Simulation summary

formula  symmetry  method  result
Zr3Ni4Bi4  I-42m  r²SCAN  maximum longitudinal piezoelectric coefficient e<sub>33</sub>* 0.18 C/m²; longitudinal d<sub>max</sub> 1.6 pC/N; maximum shear piezoelectric coefficient d 3.0 pC/N; hydrostatic piezoelectric strain coefficient (magnitude) 0.0 pC/N; maximum longitudinal piezoelectric voltage coefficient 7.5 mV m/N; maximum k_t² 0.1 %
B3 Ba1 Li1 S6  Cc  r²SCAN  maximum longitudinal piezoelectric coefficient e<sub>33</sub>* 0.09 C/m²; longitudinal d<sub>max</sub> 4.0 pC/N; maximum shear piezoelectric coefficient d 6.5 pC/N; hydrostatic piezoelectric strain coefficient (magnitude) 3.3 pC/N; maximum longitudinal piezoelectric voltage coefficient 70.2 mV m/N; maximum k_t² 0.5 %
sodium peroxide (Na<sub>2</sub>O<sub>2</sub>)  P-62m  r²SCAN  maximum longitudinal piezoelectric coefficient e<sub>33</sub>* 0.17 C/m²; longitudinal d<sub>max</sub> 2.4 pC/N; maximum shear piezoelectric coefficient d 4.7 pC/N; hydrostatic piezoelectric strain coefficient (magnitude) 0.0 pC/N; maximum longitudinal piezoelectric voltage coefficient 56.1 mV m/N; maximum k_t² 0.6 %
Ag3VS4  Pmn21  r²SCAN  maximum longitudinal piezoelectric coefficient e<sub>33</sub>* 0.36 C/m²; longitudinal d<sub>max</sub> 13.7 pC/N; maximum shear piezoelectric coefficient d 22.2 pC/N; hydrostatic piezoelectric strain coefficient (magnitude) 4.7 pC/N; maximum longitudinal piezoelectric voltage coefficient 102 mV m/N; maximum k_t² 1.0 %
Cu1 Sc5 Te8  F-43m  r2SCAN+rVV10 and r2SCAN  maximum longitudinal piezoelectric coefficient e<sub>33</sub>* 0.01 C/m²; longitudinal d<sub>max</sub> 0.2 pC/N; maximum shear piezoelectric coefficient d 0.3 pC/N; hydrostatic piezoelectric strain coefficient (magnitude) 0.0 pC/N; maximum longitudinal piezoelectric voltage coefficient 1.4 mV m/N; maximum k_t² 0.0 %
ordered Mg<sub>0.8</sub>Cd<sub>0.2</sub>Se  P3m1  r2SCAN+rVV10 and r2SCAN  maximum longitudinal piezoelectric coefficient e<sub>33</sub>* 0.45 C/m²; longitudinal d<sub>max</sub> 10.5 pC/N; maximum shear piezoelectric coefficient d 14.5 pC/N; hydrostatic piezoelectric strain coefficient (magnitude) 0.5 pC/N; maximum longitudinal piezoelectric voltage coefficient 144 mV m/N; maximum k_t² 3.8 %
orthorhombic SiP  Cmc21  r2SCAN+rVV10 and r2SCAN  maximum longitudinal piezoelectric coefficient e<sub>33</sub>* 0.03 C/m²; longitudinal d<sub>max</sub> 1.3 pC/N; maximum shear piezoelectric coefficient d 1.4 pC/N; hydrostatic piezoelectric strain coefficient (magnitude) 1.1 pC/N; maximum longitudinal piezoelectric voltage coefficient 21.2 mV m/N; maximum k_t² 0.1 %
beta-calcium formate  -  r2SCAN+rVV10 and r2SCAN  maximum longitudinal piezoelectric coefficient e<sub>33</sub>* 0.00 C/m²; longitudinal d<sub>max</sub> 0.0 pC/N; maximum shear piezoelectric coefficient d 4.4 pC/N; hydrostatic piezoelectric strain coefficient (magnitude) 0.0 pC/N; maximum longitudinal piezoelectric voltage coefficient 0.0 mV m/N; maximum k_t² 0.0 %
P2 S6 Te1  R3  r2SCAN+rVV10 and r2SCAN  maximum longitudinal piezoelectric coefficient e<sub>33</sub>* 1.01 C/m²; longitudinal d<sub>max</sub> 50.5 pC/N; maximum shear piezoelectric coefficient d 118 pC/N; hydrostatic piezoelectric strain coefficient (magnitude) 2.2 pC/N; maximum longitudinal piezoelectric voltage coefficient 139 mV m/N; maximum k_t² 5.9 %
Na2 O7 Si2 Zn2  Ama2  r²SCAN  maximum longitudinal piezoelectric coefficient e<sub>33</sub>* 0.55 C/m²; longitudinal d<sub>max</sub> 5.5 pC/N; maximum shear piezoelectric coefficient d 13.1 pC/N; hydrostatic piezoelectric strain coefficient (magnitude) 0.5 pC/N; maximum longitudinal piezoelectric voltage coefficient 78.6 mV m/N; maximum k_t² 3.3 %
potassium tetraselenoantimonate (K<sub>3</sub>SbSe<sub>4</sub>)  R3c  r2SCAN+rVV10 and r2SCAN  maximum longitudinal piezoelectric coefficient e<sub>33</sub>* 0.43 C/m²; maximum k_t² 11.0 %; maximum clamped-film piezoelectric constant e<sub>31</sub>,f 0.64 C/m²
Mg2 O6 Sn1 Zr1  R3  r²SCAN  maximum longitudinal piezoelectric coefficient e<sub>33</sub>* 0.60 C/m²; longitudinal d<sub>max</sub> 2.0 pC/N; maximum shear piezoelectric coefficient d 4.6 pC/N; hydrostatic piezoelectric strain coefficient (magnitude) 3.2 pC/N; maximum longitudinal piezoelectric voltage coefficient 16.8 mV m/N; maximum k_t² 0.9 %